DFT results

r²SCAN+rVV10 gives Ga4BiAs3 in Amm2 (T = 600 K) a frequency below which phonons contribute 50% of κL of 49 cm^-1 and a frequency below which phonons contribute 90% of κL of 112 cm^-1.

DFT-r2SCAN gives SrBiCuOSe2 in P21/m (T = 300 K) a frequency below which phonons contribute 50% of κL of 34 cm^-1 and a frequency below which phonons contribute 90% of κL of 536 cm^-1.

DFT-r2SCAN predicts that Zn2SnGeAs4 in I-4 (T = 600 K) has a frequency below which phonons contribute 50% of κL of 42 cm^-1 and a frequency below which phonons contribute 90% of κL of 103 cm^-1.

r²SCAN+rVV10 predicts that Rb2ZnGeSe4 in I-42m (T = 600 K) has a frequency below which phonons contribute 50% of κL of 42 cm^-1 and a frequency below which phonons contribute 90% of κL of 122 cm^-1.

DFT-r2SCAN predicts that Ti2Pt2InSb in I-42d (T = 300 K) has a frequency below which phonons contribute 50% of κL of 48 cm^-1 and a frequency below which phonons contribute 90% of κL of 99 cm^-1.

DFT-r2SCAN gives Ca3GeN3 in R-3 (T = 300 K) a frequency below which phonons contribute 50% of κL of 71 cm^-1 and a frequency below which phonons contribute 90% of κL of 183 cm^-1.

r²SCAN+rVV10 gives GaAl4Sb5 in Imm2 (at 300 K) a frequency below which phonons contribute 50% of κL of 39 cm^-1 and a frequency below which phonons contribute 90% of κL of 90 cm^-1.

DFT-r2SCAN gives Sr2Pd3O8 in C2/m (T = 600 K) a frequency below which phonons contribute 50% of κL of 61 cm^-1 and a frequency below which phonons contribute 90% of κL of 196 cm^-1.

DFT-r2SCAN gives Ag2In2SiS6 in Cc (at 300 K) a frequency below which phonons contribute 50% of κL of 18 cm^-1 and a frequency below which phonons contribute 90% of κL of 67 cm^-1.

DFT-r2SCAN predicts that LaAlO3 in Cmcm (T = 300 K) has a frequency below which phonons contribute 50% of κL of 53 cm^-1 and a frequency below which phonons contribute 90% of κL of 203 cm^-1.

r²SCAN+U gives β-NaFeO2 (T = 600 K) a frequency below which phonons contribute 50% of κL of 63 cm^-1 and a frequency below which phonons contribute 90% of κL of 180 cm^-1.

r²SCAN+rVV10 gives ordered TlTe0.5S1.5 in Pnma (T = 300 K) a frequency below which phonons contribute 50% of κL of 20 cm^-1 and a frequency below which phonons contribute 90% of κL of 73 cm^-1.

DFT-r2SCAN gives Pt2Al in Pnma (T = 600 K) a frequency below which phonons contribute 50% of κL of 48 cm^-1 and a frequency below which phonons contribute 90% of κL of 124 cm^-1.

DFT-r2SCAN predicts that K3Sc3SnS8 in R-3m (T = 300 K) has a frequency below which phonons contribute 50% of κL of 49 cm^-1 and a frequency below which phonons contribute 90% of κL of 188 cm^-1.

DFT-r2SCAN predicts that Dy2Ru2O7 in Fd-3m (at 600 K) has a frequency below which phonons contribute 50% of κL of 50 cm^-1 and a frequency below which phonons contribute 90% of κL of 239 cm^-1.

DFT-r2SCAN predicts that K2HfF6 in C2/c (T = 300 K) has a frequency below which phonons contribute 50% of κL of 49 cm^-1 and a frequency below which phonons contribute 90% of κL of 311 cm^-1.

r²SCAN+rVV10 gives BaAu2SiSe4 in I222 (T = 600 K) a frequency below which phonons contribute 50% of κL of 26 cm^-1 and a frequency below which phonons contribute 90% of κL of 72 cm^-1.

DFT-r2SCAN predicts that Sr3Mo2N6 in Imm2 (T = 300 K) has a frequency below which phonons contribute 50% of κL of 60 cm^-1 and a frequency below which phonons contribute 90% of κL of 200 cm^-1.

DFT-r2SCAN gives Li2CuO2 in Immm (T = 600 K) a frequency below which phonons contribute 50% of κL of 109 cm^-1 and a frequency below which phonons contribute 90% of κL of 289 cm^-1.

DFT-r2SCAN gives Sr2La2O5 in Cmce (T = 300 K) a frequency below which phonons contribute 50% of κL of 55 cm^-1 and a frequency below which phonons contribute 90% of κL of 281 cm^-1.

r²SCAN+rVV10 predicts that SbOSe in C2 (T = 600 K) has a frequency below which phonons contribute 50% of κL of 39 cm^-1 and a frequency below which phonons contribute 90% of κL of 189 cm^-1.

r²SCAN+U predicts that BaCo3(P2O7)2 in P21/c (T = 300 K) has a frequency below which phonons contribute 50% of κL of 54 cm^-1 and a frequency below which phonons contribute 90% of κL of 170 cm^-1.

r²SCAN+rVV10 predicts that MgAsS3 in C2/m (T = 300 K) has a frequency below which phonons contribute 50% of κL of 51 cm^-1 and a frequency below which phonons contribute 90% of κL of 134 cm^-1.

DFT-r2SCAN predicts that BaMg2Si2O7 in C2/c (T = 600 K) has a frequency below which phonons contribute 50% of κL of 48 cm^-1 and a frequency below which phonons contribute 90% of κL of 374 cm^-1.